DFT results

MS-PBEl predicts that Li5GaO4 (P2/m) (remark: doubtful) has a hole effective mass m_h* harmonically averaged over directions of 1.504 m_e.
r2SCAN+D3(BJ) gives rhombohedral As2S2Se (R3m, no. 160) (remark: doubtful: two programs disagree under rev-vdW-DF2) a hole effective mass m_h* harmonically averaged over directions of 1.201 m_e.
DFT-r2SCAN predicts that orthorhombic ordered KNa0.5Li0.5ZnSe2 (C222, no. 21) (remark: doubtful) has a hole effective mass m_h* harmonically averaged over directions of 0.935 m_e.
PBEsol+D3(BJ) predicts that Ba2Ga4Se3STe4 (Pm) has a hole effective mass m_h* harmonically averaged over directions of 0.638 m_e.
LDA+U gives rhombohedral ordered Cd0.6Zn0.4S0.2Se0.8 (R3m, no. 160) a hole effective mass m_h* harmonically averaged over directions of 0.250 m_e.
DFT-r2SCAN predicts that trigonal ordered CaHg0.5Zn1.5O3 (P3m1, no. 156) has a hole effective mass m_h* harmonically averaged over directions of 0.694 m_e.
HLE17 gives tetragonal HfGeO4 (hafnium germanate) (P-42_1m, no. 113) a hole effective mass m_h* harmonically averaged over directions of 2.276 m_e.
DFT-PBEsol predicts that trigonal Ca3SSe2 (P-3m1, no. 164) has a hole effective mass m_h* harmonically averaged over directions of 0.421 m_e, a modulus of rigidity (Hill average) of 36.85 GPa, a Young's modulus E in the Hill approximation of 90.37 GPa, an elastic modulus C11 of 101.4 GPa and an elastic modulus C12 of 28.15 GPa.